crystal	case	theory	remark	result
W(110) with a (2×1) array of threefold-coordinated O adatoms at a coverage of 0.5 ML	reaction [C4H9S]* + MoCl5 → Cl* + [C4H9S]MoCl4 at a full inhibitor layer of butanethiol (bound by BuSH → C4H9S* + ½ H2; 5.3 per nm²), 1.70 nm² cell	optB88-vdW//r2SCAN+rVV10	not checked against measurements	reaction energy from the separated reactants to the adsorbed products -1.42 eV; reaction energy from the separated reactants to the separated products 0.18 eV
model SiOCH: methylated a-SiO₂, 2.8 Si-CH₃ nm⁻², 1.4 OH nm⁻²	reaction O-H* + SiH(NMe2)3 → O-SiH(NMe2)2* + HNMe2 (SiH(NMe2)3 = tris(dimethylamino)silane), 1.45 nm² cell	r2SCAN+rVV10	not checked against measurements; one patch of a glass that a learned potential made; the slab may have a lower form	reaction energy from the separated reactants to the adsorbed products -1.38 eV; energy of desorption of the volatile product 0.35 eV
clean distorted cubic-phase TaN(100)	reaction C2H3O2* → CH3* + CO2 at a full inhibitor layer of acetic acid (bound by AcOH → C2H3O2* + ½ H2; 5.2 per nm²), 1.54 nm² cell	r2SCAN+rVV10	this method missed its lab check on layers' densities and losses; the ideal slab's distortion is peculiar to this cell	reaction energy to the adsorbed products 2.14 eV
(2×1)-reconstructed Si₀.₅Ge₀.₅(100) with each dimer atom capped by one H	reaction PH2(tBu) → PH(tBu)* + H* (PH2(tBu) = (tert-butyl)phosphine), 1.22 nm² cell	HSE06-D3(BJ)//r2SCAN+rVV10	not checked against measurements; one random arrangement of the alloy	reaction energy from the separated reactants to the adsorbed products -0.58 eV